DFT results

When the reaction cyclo[C(CH3)(SiI)CHCHCHCH]* → cyclo[C(CH3)(Si)CHCHCHCH]* + I* on Si-terminated HfSi(210) (axes b < c < a) is calculated with harmonic transition-state theory on RPBE//rev-vdW-DF2 (remark: no saddle, as the path falls straight to the products), the log10 k_fwd (s⁻¹) at 200 °C is 10.1, the log10 k_fwd (s⁻¹) at 300 °C is 10.5, the log10 k_fwd (s⁻¹) at 400 °C is 10.8 and the log10 of the reverse reaction rate per site in s⁻¹ at unit coverages and 300 °C is 11.2. We ran harmonic transition-state theory on RPBE//rev-vdW-DF2 on the reaction Ir(hfac)(CO)2* → Ir(hfac)(CO)* + CO* on Ir(111) precovered with 5.6 CO per nm² (1.61 nm² cell, hfac: hexafluoroacetylacetonate) (remark: may be too fast, as any rise to the separated fragments isn't counted; the reactant is unbound in this method, so this means little) and found that its log10 k_fwd (s⁻¹) at 200 °C is 9.2, its log10 k_fwd (s⁻¹) at 300 °C is 9.8 and its log10 k_fwd (s⁻¹) at 400 °C is 10.3. We ran harmonic transition-state theory on rev-vdW-DF2 on the reaction Rh(cod)(Cp)* → Rh(cyclo[CH2CH2CHCHCH2CHCHCH])(Cp)* + H* on Rh(211) precovered with 11.2 H per nm² (1.78 nm² cell, cod: 1,5-cyclooctadiene) (remark: this method missed its lab check on clean surfaces' barriers; an adsorbate's ring lies on the surface, and has nearly left its metal; the barrier may be too high, as the path starts above the reactants' lowest state; may be too fast, as any rise to the separated fragments isn't counted) and found that its log10 k_fwd (s⁻¹) at 200 °C is 7.5, its log10 k_fwd (s⁻¹) at 300 °C is 8.3 and its log10 k_fwd (s⁻¹) at 400 °C is 9.0. We ran harmonic transition-state theory on rev-vdW-DF2 on the reaction MoCp2Cl* → MoCp2* + Cl* on Mo(110) (remark: this method missed its lab check on barriers; an adsorbate's ring lies on the surface, and has nearly left its metal) and found that its log10 k_fwd (s⁻¹) at 200 °C is 11.3, its log10 k_fwd (s⁻¹) at 300 °C is 11.6, its log10 k_fwd (s⁻¹) at 400 °C is 11.7 and its log10 of the reverse reaction rate per site in s⁻¹ at unit coverages and 300 °C is 9.2. When the Co(CO)₄* → Co(CO)₃* + CO* step on Si-terminated CoSi₂(111) already holding 5.4 CH₃* per nm² (A = 1.12 nm²) is calculated with harmonic transition-state theory on optB88-vdW//rev-vdW-DF2 (remark: the same calculation in rev-vdW-DF2 missed its lab check on clean surfaces' barriers; the surface itself rearranges; only an estimate, as no saddle converged; may be too fast, as any rise to the separated fragments isn't counted), the log10 k_fwd (s⁻¹) at 200 °C is 9.0, the log10 k_fwd (s⁻¹) at 300 °C is 9.7 and the log10 k_fwd (s⁻¹) at 400 °C is 10.2. We ran harmonic transition-state theory on r2SCAN+rVV10//rev-vdW-DF2 on dissociation of adsorbed CHNH₂ into CNH₂* and H* on Al-terminated ZrAl₃(110) (D0₂₃ structure) (remark: the same calculation in rev-vdW-DF2 missed its lab check on barriers) and found that its log10 k_fwd (s⁻¹) at 200 °C is 4.4, its log10 k_fwd (s⁻¹) at 300 °C is 5.9, its log10 k_fwd (s⁻¹) at 400 °C is 7.0 and its log10 of the reverse reaction rate per site in s⁻¹ at unit coverages and 300 °C is 6.3. We ran harmonic transition-state theory on optB88-vdW//rev-vdW-DF2 on the reaction Ni(iPr-dad)2* → Ni(CH3CH(CH3)NCHCHNC(CH3)CH3)(iPr-dad)* + H* on Al/Ni-terminated NiAl(110) precovered with 1.8 CH3CH(CH2)CH3 per nm² (1.64 nm² cell, iPr-dad: 1,4-diisopropyl-1,4-diazabutadiene) (remark: the same calculation in rev-vdW-DF2 missed its lab check on clean surfaces' barriers; may be too fast, as any rise to the separated fragments isn't counted) and found that its log10 k_fwd (s⁻¹) at 200 °C is 6.1, its log10 k_fwd (s⁻¹) at 300 °C is 7.3 and its log10 k_fwd (s⁻¹) at 400 °C is 8.1. We ran harmonic transition-state theory on rev-vdW-DF2 on SiHCl₃* dissociation into SiHCl₂* and Cl* on the Si-terminated (112) surface of tetragonal MoSi₂ with 5.6 preadsorbed I atoms per nm² (A = 1.24 nm²) (remark: this method missed its lab check on clean surfaces' barriers; the surface itself rearranges; the barrier may be too high, as the path starts above the reactants' lowest state; the layer rearranges into a higher form than its reference, and a lower one may exist; the search may have missed a lower arrangement of the layer) and found that its log10 k_fwd (s⁻¹) at 200 °C is -6.6, its log10 k_fwd (s⁻¹) at 300 °C is -3.4 and its log10 k_fwd (s⁻¹) at 400 °C is -1.1.